Q: What does HSE06 ΔSCF on r2SCAN+rVV10 geometries give for a Cl atom (bonded to Nb, and to Hf of the surface; Cl-Nb 2.58 Å, Cl-surface Hf 2.81 Å) of intact adsorbed NbCl5 on surface-hydroxylated m-HfO$_{2}$($\bar{1}$11) (2.3 OH_t and 2.3 OH_br per nm²) (0.76 nm⁻² coverage) (remark: its lab check passed, but had no case like this; a bond of the surface opens)?
A: The Cl 2p3/2 binding energy (referenced to the vacuum level of the adsorbate-free surface, calibrated to one measured line) is 203.71 eV.